{"formula": "3C-silicon carbide", "case": "Ga on the Si site, μi = μi(pure element) for every species", "xc": "hybrid DFT (HSE06)", "remark": "not converged with the cell's size; not checked against measurements", "formation energy at the VBM for charge state 0 [eV]": 3.02}